GeSi2C2Sn (P3m1), (11-20) surface, 7.1 Å film by DFT (PBEsol) => electron affinity 4.3 eV